compound  system  theory  valence band maximum below the vacuum level [eV]
Sn₃SO₆  isolated sheet, fixed Pb₃SO₆ cell  PBE0@PBE  6.74
TiHf₂S₄Se₂  isolated sheet  PW91  5.84
PbSnO₂  isolated sheet, both in-plane lattice constants changed by +0.8%  PBE0@PBE  5.64
InTe  sheet, on the lattice of InSe  PBE+D3(BJ)  4.78
GeC  isolated sheet, +0.8% uniaxial strain along the shortest lattice vector  revPBE+D3(BJ)  4.73
ordered SnS₀.₅Se₀.₅  isolated sheet  HSE06@PBE  4.54
MgSc₂Se₄  isolated sheet  r²SCAN  5.83
TiBr₂  isolated sheet  r²SCAN+rVV10  4.62